Task: estimate the r2SCAN meta-GGA result for aluminum on the indium site in Ga2In2P3As in Amm2 (substituted fraction x = 1/8).
Answer: lattice parameter a 4.029 Å, length of lattice vector b 8.033 Å, unit-cell edge length c 11.46 Å, average bond length at the dopant site (4 nearest neighbors) 2.405 Å and per-atom volume change ΔV/V0 -1.434 %

Q: What does DFT (PBEsol) give for a (100) film of LaCoNiP2 (about 8 Å thick)?
A: The lattice parameter a is 3.793 Å, the length of lattice vector b is 10.76 Å, the average nearest-neighbor distance is 2.345 Å and the height difference Δz between the highest and lowest atoms is 5.851 Å.

Q: What does r2SCAN meta-GGA give for scandium on the lutetium site in Pt2LuSi2 in P4/nmm (substituted fraction x = 1/8)?
A: The lattice parameter a is 4.091 Å, the unit-cell edge length c is 9.971 Å, the average bond length at the dopant site (16 nearest neighbors) is 3.166 Å and the per-atom volume change ΔV/V0 is -0.358 %.

Q: What does r2SCAN meta-GGA give for silicon on the indium site in InTe in Fm-3m (substituted fraction x = 1/16)?
A: The lattice parameter a is 6.209 Å, the average bond length at the dopant site (6 nearest neighbors) is 3.003 Å and the per-atom volume change ΔV/V0 is -1.043 %.

Task: estimate the DFT (PBEsol) result for TaMoFe4 in P-3m1 (remark: doubtful).
Answer: lattice parameter a 4.660 Å, unit-cell edge length c 7.687 Å, crystal density 11.49 g cm⁻³, average nearest-neighbor distance 2.436 Å and closest atom–atom distance 2.270 Å

Task: estimate the r2SCAN meta-GGA result for ScYAsSe in R3m.
Answer: lattice parameter a 3.916 Å and unit-cell edge length c 20.50 Å

Q: What does r2SCAN meta-GGA give for selenium on the phosphorus site in NiAs-type AlP in P63/mmc (substituted fraction x = 1/18)?
A: The lattice parameter a is 3.593 Å, the unit-cell edge length c is 5.759 Å, the average bond length at the dopant site (6 nearest neighbors) is 2.653 Å and the per-atom volume change ΔV/V0 is 1.030 %.

Q: What does r2SCAN meta-GGA give for AlGa2InP4 in Amm2?
A: The lattice parameter a is 3.932 Å, the length of lattice vector b is 7.867 Å and the unit-cell edge length c is 22.31 Å.

Q: What does HSE06 hybrid DFT give for gold on the indium site in rhombohedral In2O3 (25% Au doping)?
A: The lattice parameter a is 5.508 Å, the unit-cell edge length c is 14.59 Å, the average bond length at the dopant site (6 nearest neighbors) is 2.209 Å and the per-atom volume change ΔV/V0 is 0.757 %.

Task: estimate the r2SCAN meta-GGA result for P substituting for S (site 3 of 3) in BaAu2SiS3Se in P1 (16.7% P).
Answer: lattice parameter a 6.497 Å, length of lattice vector b 6.453 Å, unit-cell edge length c 6.533 Å, average bond length at the dopant site (2 nearest neighbors) 2.268 Å and per-atom volume change ΔV/V0 -2.505 %

Task: estimate the r2SCAN+rVV10 result for silver on the tin site in SnSb2Te4 in R-3m (substituted fraction x = 1/4).
Answer: lattice parameter a 4.300 Å, unit-cell edge length c 41.40 Å, average bond length at the dopant site (6 nearest neighbors) 3.016 Å and per-atom volume change ΔV/V0 -3.126 %

Task: estimate the DFT (PBEsol) result for cobalt on the platinum site (site 3 of 5) in Pt12CrMg3 in P4/mmm (substituted fraction x = 1/24).
Answer: lattice parameter a 3.889 Å, unit-cell edge length c 15.52 Å, average bond length at the dopant site (12 nearest neighbors) 2.730 Å and per-atom volume change ΔV/V0 -0.715 %

Task: estimate the r2SCAN meta-GGA result for Zn4Mg8Sr in C2/m.
Answer: lattice parameter a 11.30 Å, length of lattice vector b 9.802 Å and unit-cell edge length c 5.621 Å

Task: estimate the r2SCAN meta-GGA result for sodium on the calcium site in Sn2Ca6NS in Fm-3m (substituted fraction x = 1/18).
Answer: lattice parameter a 10.17 Å, average bond length at the dopant site (2 nearest neighbors) 2.572 Å and per-atom volume change ΔV/V0 -0.137 %

Q: What does DFT (PBEsol) give for vanadium on the titanium site (next to 8 Ir) in Ir6MnTi5 in Immm (substituted fraction x = 1/10)?
A: The lattice parameter a is 4.063 Å, the length of lattice vector b is 6.969 Å, the unit-cell edge length c is 12.05 Å, the average bond length at the dopant site (8 nearest neighbors) is 2.544 Å and the per-atom volume change ΔV/V0 is -0.619 %.

Task: estimate the r2SCAN meta-GGA result for Ir substituting for Cr in rock-salt CrN in Fm-3m (1 in 16) (remark: not the ground state).
Answer: lattice parameter a 4.196 Å, average bond length at the dopant site (6 nearest neighbors) 2.130 Å and per-atom volume change ΔV/V0 1.013 %

Q: What does r2SCAN meta-GGA give for magnesium on the zinc site in Sn2Zn in I4/mcm (substituted fraction x = 1/8)?
A: The lattice parameter a is 7.117 Å, the unit-cell edge length c is 5.531 Å, the average bond length at the dopant site (2 nearest neighbors) is 2.910 Å and the per-atom volume change ΔV/V0 is 0.775 %.

Task: estimate the r2SCAN meta-GGA result for chlorine on the sulfur site in Cd3MgS2Se2 in Fmm2 (substituted fraction x = 1/8).
Answer: lattice parameter a 8.490 Å, length of lattice vector b 8.504 Å, unit-cell edge length c 11.92 Å, average bond length at the dopant site (4 nearest neighbors) 2.775 Å and per-atom volume change ΔV/V0 2.033 %

Q: What does r2SCAN meta-GGA give for gold on the palladium site (site 3 of 4) in Zn2Pd9W in P4/mmm (11.1% Au doping)?
A: The lattice parameter a is 3.913 Å, the unit-cell edge length c is 11.64 Å, the average bond length at the dopant site (12 nearest neighbors) is 2.787 Å and the per-atom volume change ΔV/V0 is 1.291 %.

Task: estimate the r2SCAN meta-GGA result for Ba2Pd6AlSb in R-3m.
Answer: lattice parameter a 6.894 Å, unit-cell edge length c 17.09 Å, crystal density 7.521 g cm⁻³, average nearest-neighbor distance 2.652 Å and closest atom–atom distance 2.493 Å

Task: estimate the r2SCAN meta-GGA result for aluminum on the platinum site in PtS in P42/mmc (substituted fraction x = 1/16).
Answer: lattice parameter a 3.485 Å, unit-cell edge length c 6.152 Å, average bond length at the dopant site (4 nearest neighbors) 2.413 Å and per-atom volume change ΔV/V0 0.039 %

Q: What does r2SCAN+D3(BJ) give for arsenic on the selenium site (site 1 of 4) in Ga3In3S2Se4 in P3m1 (substituted fraction x = 1/12)?
A: The lattice parameter a is 3.835 Å, the unit-cell edge length c is 24.20 Å, the average bond length at the dopant site (3 nearest neighbors) is 2.563 Å and the per-atom volume change ΔV/V0 is -0.753 %.

Q: What does r2SCAN meta-GGA give for nickel on the silver site in ZnAgYLa in F-43m (substituted fraction x = 1/8)?
A: The lattice parameter a is 7.371 Å, the average bond length at the dopant site (8 nearest neighbors) is 3.069 Å and the per-atom volume change ΔV/V0 is -1.476 %.

Q: What does DFT (PBEsol) give for a (010) thin film of Y2CaTe3 (film thickness ~9 Å)?
A: The lattice parameter a is 4.321 Å, the length of lattice vector b is 13.06 Å, the average nearest-neighbor distance is 2.982 Å and the height difference Δz between the highest and lowest atoms is 6.582 Å.